formula & functional & remark & segregation energy from the W lattice interior, most stable bulk site as reference (negative = stable segregation) [eV] \\
\hline
grain-boundary diffusion of O in the Σ9 (221)[11̄0] symmetric tilt boundary of bcc W & DFT-r2SCAN & this method missed its lab check & -3.53 \\